formula & system & theory & remark & result \\
\hline
formation of [Ca(C$_2$H$_3$O$_2$)(H$_2$O)$_6$]⁺ from [Ca(H$_2$O)$_8$]²⁺ and C$_2$H$_3$O$_2$⁻ with release of 2 H$_2$O in aqueous solution & ligand, in any protonation state: acetate & r2SCAN-D4/SMD//B3LYP-D4 with 12 explicit outer waters & the same calculation in ωB97M-V/SMD missed its lab check; the method's mean absolute error on like measurements is 1.9 log units & log K for binding at 25 °C 3.5 \\
Sc-substituted AlN in the zinc blende structure, with a Sc cation site fraction of 66.7% & fully relaxed, single Sc$_{32}$Al$_{16}$N$_{48}$ SQS & r2SCAN+rVV10 & not checked against measurements & energy relative to the rock salt phase 339.6 meV per formula unit \\